First-principles data

HSEsol predicts that ordered Sn0.75Ge0.25Se in Pmc2_1 has a calculated direct band gap of 1.10 eV, a calculated band gap including spin-orbit coupling of 0.89 eV, a ρ of 6.12 g/cm^3 and an energy relative to competing phases of 12 meV per atom.